Fe3Co7 (C2/m) by r²SCAN+rVV10 -> enthalpy of formation -0.12 eV/atom
TiSnO4 (I41md) by r²SCAN+rVV10 -> enthalpy of formation -2.62 eV/atom
LaMg5Ga2 (Immm) by r2SCAN -> enthalpy of formation -0.30 eV/atom
Lu2Mo4O15 (P21/c) by HSE06 -> enthalpy of formation -2.42 eV/atom
MoNi2Rh (Pmm2) by r2SCAN -> enthalpy of formation -0.10 eV/atom
Ba3Mo2O9 (R-3c) by r2SCAN -> enthalpy of formation -2.79 eV/atom
SnVO4 (Cmmm) by r2SCAN -> enthalpy of formation -2.21 eV/atom
Gd3CuO6 (P-1) by r²SCAN+U -> enthalpy of formation -3.02 eV/atom
Zr2GeTe (P63/mmc) by r2SCAN -> enthalpy of formation -0.78 eV/atom
Zr4NbC4 (I4/m) by r2SCAN -> enthalpy of formation -0.85 eV/atom
Hg5TeS4 (P3m1) by r²SCAN+rVV10 -> enthalpy of formation -0.16 eV/atom
SrAg4Sb2 (R-3m) by rev-vdW-DF2 -> enthalpy of formation -0.31 eV/atom